DFT results

According to HSE06 on r2SCAN geometries, a Ga atom (neighbours O at 1.79, 1.84 and 1.85 Å; nearest metal Zn at 2.94 Å; 1.78 Å from the defect) with the most spin in its sphere at an O vacancy (charge +1; the missing O was bonded to 1 Ga and 2 Zn; nearest metals Ga at 1.8 Å, Zn at 1.9 Å, Zn at 2.0 Å, Zn at 3.2 Å and Ga at 3.2 Å) in amorphous gallium zinc oxide with an atomic Ga:Zn ratio of 1:5 (remark: not checked against measurements; a learned potential made the glass; this method's Ga and In couplings were 30 to 70% too small in two measured radicals; the isotropic part lacks core polarization; this form is never the stable one in HSE06) has a ⁶⁹Ga isotropic HFC constant of 559 MHz, a principal hyperfine parameter A_ii(⁶⁹Ga), smallest by absolute value of 513 MHz, a ⁶⁹Ga hyperfine tensor eigenvalue of second-largest magnitude of 515 MHz and a principal ⁶⁹Ga hyperfine coupling constant of largest magnitude of 649 MHz. At the HSE06 on r2SCAN geometries level, a Ga atom (neighbours O at 1.78, 1.84, 1.90 and 1.91 Å; nearest metal Ga at 2.92 Å; 4.43 Å from the defect) at an O vacancy (charge +1; the missing O was bonded to 3 Ga; nearest metals Ga at 1.5 Å, Ga at 1.9 Å, Ga at 2.2 Å, Ga at 3.2 Å and Ga at 3.6 Å) in amorphous gallium zinc oxide with an atomic Ga:Zn ratio of 5:1 (remark: not checked against measurements; a learned potential made the glass; this method's Ga and In couplings were 30 to 70% too small in two measured radicals; the isotropic part lacks core polarization; this form is never the stable one in HSE06) shows a ⁶⁹Ga isotropic HFC constant of 19.4 MHz, a principal hyperfine parameter A_ii(⁶⁹Ga), smallest by absolute value of 17.4 MHz, a ⁶⁹Ga hyperfine tensor eigenvalue of second-largest magnitude of 18.0 MHz and a principal ⁶⁹Ga hyperfine coupling constant of largest magnitude of 22.7 MHz. At the LAK on r2SCAN geometries level, a Ga atom (neighbours O at 1.82, 1.83 and 1.88 Å; nearest metal Zn at 2.63 Å; 2.72 Å from the defect) with the most spin in its sphere at an O vacancy holding one H (charge 0; as H on metal; the missing O was bonded to 1 Ga and 2 Zn; nearest metals Zn at 1.5 Å, Zn at 2.1 Å, Ga at 2.7 Å, Ga at 3.0 Å and Ga at 3.4 Å) in amorphous Ga-Zn oxide (Ga:Zn = 1:1) (remark: not checked against measurements; a learned potential made the glass; the isotropic part lacks core polarization; this form is never the stable one in HSE06) shows a ⁶⁹Ga isotropic HFC constant of 1732 MHz, a principal hyperfine parameter A_ii(⁶⁹Ga), smallest by absolute value of 1656 MHz, a ⁶⁹Ga hyperfine tensor eigenvalue of second-largest magnitude of 1658 MHz and a principal ⁶⁹Ga hyperfine coupling constant of largest magnitude of 1882 MHz. At the r²SCAN level, a Ga atom (neighbours O at 1.80, 1.82, 1.88 and 2.00 Å; nearest metal Ga at 2.68 Å; 2.4 Å from the defect) at an O vacancy (charge +1; the missing O was bonded to 3 Ga; nearest metals Ga at 1.7 Å, Ga at 2.4 Å, Zn at 3.3 Å, Zn at 3.4 Å and Ga at 3.5 Å) in amorphous gallium zinc oxide with an atomic Ga:Zn ratio of 2:1 (remark: not checked against measurements; a learned potential made the glass; this method's Ga and In couplings were 30 to 70% too small in two measured radicals; the isotropic part lacks core polarization; this form is never the stable one in HSE06) shows a ⁶⁹Ga isotropic HFC constant of 60.4 MHz, a principal hyperfine parameter A_ii(⁶⁹Ga), smallest by absolute value of 48.0 MHz, a ⁶⁹Ga hyperfine tensor eigenvalue of second-largest magnitude of 51.1 MHz and a principal ⁶⁹Ga hyperfine coupling constant of largest magnitude of 82.0 MHz. At the r²SCAN level, a Ga atom (neighbours O at 1.86, 1.86 and 1.92 Å; nearest metal Ga at 2.76 Å; 2.95 Å from the defect) with the most spin in its sphere at an O vacancy holding one H (charge 0; as H on metal; the missing O was bonded to 3 Ga; nearest metals Ga at 1.9 Å, Ga at 2.0 Å, Ga at 3.0 Å, Ga at 3.0 Å and Ga at 3.0 Å) in a-Ga₂O₃ (remark: not checked against measurements; a learned potential made the glass; this method's Ga and In couplings were 30 to 70% too small in two measured radicals; the isotropic part lacks core polarization; this form is never the stable one in HSE06) shows a ⁶⁹Ga isotropic HFC constant of 3416 MHz, a principal hyperfine parameter A_ii(⁶⁹Ga), smallest by absolute value of 3342 MHz, a ⁶⁹Ga hyperfine tensor eigenvalue of second-largest magnitude of 3345 MHz and a principal ⁶⁹Ga hyperfine coupling constant of largest magnitude of 3561 MHz. At the LAK on r2SCAN geometries level, a Ga atom (neighbours O at 1.80, 1.82 and 1.83 Å; nearest metal Zn at 3.11 Å; 1.75 Å from the defect) with the most spin in its sphere at an O vacancy (charge +1; the missing O was bonded to 1 In, 1 Ga and 2 Zn; nearest metals Ga at 1.8 Å, Zn at 2.1 Å, In at 2.3 Å, Zn at 2.7 Å and Ga at 3.5 Å) in amorphous phase of InGaZnO₄ (270 K/ps quench) (remark: not checked against measurements; a learned potential made the glass; it may ionize in a larger cell; the isotropic part lacks core polarization; this form is never the stable one in HSE06) shows a ⁶⁹Ga isotropic HFC constant of 1025 MHz, a principal hyperfine parameter A_ii(⁶⁹Ga), smallest by absolute value of 975 MHz, a ⁶⁹Ga hyperfine tensor eigenvalue of second-largest magnitude of 976 MHz and a principal ⁶⁹Ga hyperfine coupling constant of largest magnitude of 1126 MHz. At the r²SCAN level, a Ga atom (neighbours O at 1.78, 1.84 and 1.87 Å; nearest metal In at 2.67 Å; 2.27 Å from the defect) at an O vacancy holding one H (charge 0; as H on metal; the missing O was bonded to 1 In and 2 Ga; nearest metals In at 1.9 Å, Ga at 2.0 Å, Ga at 2.3 Å, Ga at 3.2 Å and Ga at 3.6 Å) in amorphous In-Ga oxide (In:Ga = 1:5) (remark: not checked against measurements; a learned potential made the glass; this method's Ga and In couplings were 30 to 70% too small in two measured radicals; the isotropic part lacks core polarization; this form is never the stable one in HSE06) shows a ⁶⁹Ga isotropic HFC constant of 1114 MHz, a principal hyperfine parameter A_ii(⁶⁹Ga), smallest by absolute value of 1052 MHz, a ⁶⁹Ga hyperfine tensor eigenvalue of second-largest magnitude of 1053 MHz and a principal ⁶⁹Ga hyperfine coupling constant of largest magnitude of 1237 MHz. According to r²SCAN, a Ga atom (neighbours O at 1.82, 1.83 and 1.84 Å; nearest metal Ga at 2.67 Å; 1.9 Å from the defect) with the most spin in its sphere at an O vacancy (charge +1; the missing O was bonded to 2 Ga and 1 Zn; nearest metals Ga at 1.9 Å, Ga at 1.9 Å, Zn at 2.8 Å, Ga at 3.2 Å and Ga at 3.3 Å) in amorphous In-Ga-Zn oxide (In:Ga:Zn = 1:3:2) (remark: not checked against measurements; a learned potential made the glass; this method's Ga and In couplings were 30 to 70% too small in two measured radicals; the isotropic part lacks core polarization; this form is never the stable one in HSE06) has a ⁶⁹Ga isotropic HFC constant of 1019 MHz, a principal hyperfine parameter A_ii(⁶⁹Ga), smallest by absolute value of 953 MHz, a ⁶⁹Ga hyperfine tensor eigenvalue of second-largest magnitude of 956 MHz and a principal ⁶⁹Ga hyperfine coupling constant of largest magnitude of 1147 MHz. At the LAK on r2SCAN geometries level, a Ga atom (neighbours O at 1.84, 1.87, 1.88 and 1.92 Å; H at 1.96 Å; nearest metal Ga at 2.80 Å; 1.96 Å from the defect) at interstitial H (charge 0; as H on metal; nearest metals Zn at 1.7 Å, Ga at 2.0 Å, Zn at 2.3 Å, Ga at 2.5 Å and Ga at 3.4 Å) in amorphous phase of In-Ga-Zn-O with 1:1:2 cation stoichiometry (remark: a learned potential made the glass; the structure isn't a minimum in HSE06; the isotropic part lacks core polarization; this form is never the stable one in HSE06) shows a ⁶⁹Ga isotropic HFC constant of -134 MHz, a principal hyperfine parameter A_ii(⁶⁹Ga), smallest by absolute value of -121 MHz, a ⁶⁹Ga hyperfine tensor eigenvalue of second-largest magnitude of -137 MHz and a principal ⁶⁹Ga hyperfine coupling constant of largest magnitude of -144 MHz. At the r²SCAN level, a Ga atom (neighbours O at 1.83, 1.85, 1.85 and 1.88 Å; nearest metal Ga at 3.08 Å; 5.22 Å from the defect) at an O vacancy (charge +1; the missing O was bonded to 3 In; nearest metals In at 2.0 Å, In at 2.1 Å, In at 2.5 Å, Ga at 3.4 Å and In at 3.4 Å) in amorphous indium gallium oxide with an atomic In:Ga ratio of 1:1 (remark: not checked against measurements; a learned potential made the glass; this method's Ga and In couplings were 30 to 70% too small in two measured radicals; the isotropic part lacks core polarization; this form is never the stable one in HSE06) shows a ⁶⁹Ga isotropic HFC constant of 29.9 MHz, a principal hyperfine parameter A_ii(⁶⁹Ga), smallest by absolute value of 28.4 MHz, a ⁶⁹Ga hyperfine tensor eigenvalue of second-largest magnitude of 28.6 MHz and a principal ⁶⁹Ga hyperfine coupling constant of largest magnitude of 32.7 MHz. According to r²SCAN, a Ga atom (neighbours O at 1.85, 1.87, 1.89, 2.00 and 2.17 Å; nearest metal Ga at 2.92 Å; 4.64 Å from the defect) at an O vacancy (charge +1; the missing O was bonded to 1 In, 2 Ga and 1 Zn; nearest metals Ga at 1.8 Å, In at 2.3 Å, Zn at 2.7 Å, Ga at 2.8 Å and Zn at 3.2 Å) in amorphous phase of In-Ga-Zn-O with 1:4:1 cation stoichiometry (remark: not checked against measurements; a learned potential made the glass; this method's Ga and In couplings were 30 to 70% too small in two measured radicals; the isotropic part lacks core polarization; this form is never the stable one in HSE06) has a ⁶⁹Ga isotropic HFC constant of 146 MHz, a principal hyperfine parameter A_ii(⁶⁹Ga), smallest by absolute value of 142 MHz, a ⁶⁹Ga hyperfine tensor eigenvalue of second-largest magnitude of 142 MHz and a principal ⁶⁹Ga hyperfine coupling constant of largest magnitude of 153 MHz. According to LAK on r2SCAN geometries, a Ga atom (neighbours O at 1.85, 1.86, 1.87 and 1.87 Å; nearest metal Ga at 3.03 Å; 3.97 Å from the defect) at an O vacancy (charge +1; the missing O was bonded to 4 Ga; nearest metals Ga at 1.9 Å, Ga at 2.3 Å, Ga at 2.3 Å, Ga at 2.4 Å and Ga at 3.2 Å) in amorphous In-Ga oxide (In:Ga = 1:2) (remark: not checked against measurements; a learned potential made the glass; the isotropic part lacks core polarization; this form is never the stable one in HSE06) has a ⁶⁹Ga isotropic HFC constant of 37.8 MHz, a principal hyperfine parameter A_ii(⁶⁹Ga), smallest by absolute value of 35.1 MHz, a ⁶⁹Ga hyperfine tensor eigenvalue of second-largest magnitude of 35.6 MHz and a principal ⁶⁹Ga hyperfine coupling constant of largest magnitude of 42.6 MHz.